DFT results

With r2SCAN meta-GGA, we obtain for V2CPb (P6_3/mmc) (at the lattice parameters of V2CSn) an avg. NN distance rNN of 2.245 Å and an average Pb-site bond length (12 nearest neighbors) of 3.008 Å.

With r2SCAN meta-GGA, we obtain for Pd3In (Pm-3m) (+1.6% strain along [110], no Poisson relaxation) an avg. NN distance rNN of 2.828 Å, a shortest Pd–X distance (X in the first shell) of 2.828 Å and a largest Pd–ligand distance in the first coordination shell of 2.873 Å.

Calculations on PtCu3 (C2/m) (at the lattice parameters of PtAu3) with r2SCAN meta-GGA yield an avg. NN distance rNN of 2.701 Å and an average Cu-site bond length (12 nearest neighbors) of 2.903 Å.

With r2SCAN meta-GGA, we obtain for Ta3Au (Pm-3n) (on the lattice of Hf3Au) an avg. NN distance rNN of 2.800 Å and an average Ta-site bond length (14 nearest neighbors) of 3.161 Å.

With r2SCAN+rVV10, we obtain for ZrWS2Te2 (P3m1) (at the lattice parameters of TiWS2Te2) an avg. NN distance rNN of 2.584 Å and an average Zr-site bond length (3 nearest neighbors) of 2.491 Å.

Calculations on SrPb2Br5Cl (Cm) (at the lattice parameters of CaPb2Br5Cl) with r2SCAN meta-GGA yield an avg. NN distance rNN of 2.962 Å and an average Sr-site bond length (6 nearest neighbors) of 2.991 Å.

Calculations on ZnGeAs2 (R3m) (at the lattice parameters of ZnSnAs2) with GGA-PBEsol yield an avg. NN distance rNN of 2.493 Å and an average Ge-site bond length (4 nearest neighbors) of 2.572 Å.

Calculations on WPt (Pmma) (on the lattice of VPt) with r2SCAN meta-GGA yield an avg. NN distance rNN of 2.683 Å and an average W-site bond length (12 nearest neighbors) of 2.710 Å.

Calculations on GeVTe3 (R-3) (on the lattice of GeCrTe3) with r2SCAN+rVV10 yield an avg. NN distance rNN of 2.582 Å and an average V-site bond length (6 nearest neighbors) of 2.799 Å.

With HSE06 hybrid DFT, we obtain for C40 CrSi2 (+4.5% strain along [11-20], no Poisson relaxation) an avg. NN distance rNN of 2.446 Å, a shortest Si–X distance (X in the first shell) of 2.433 Å and a largest Si–ligand distance in the first coordination shell of 2.610 Å.

With GGA-PBEsol, we obtain for K2PdSe2 (Immm) (at the lattice parameters of K2PdS2) an avg. NN distance rNN of 2.739 Å and an average Se-site bond length (2 nearest neighbors) of 2.438 Å.

With GGA-PBEsol, we obtain for Y2ZnIn3 (Cm) (at the lattice parameters of Ca2ZnIn3) an avg. NN distance rNN of 2.873 Å and a d_avg (Y site to first-shell neighbours) of 3.484 Å.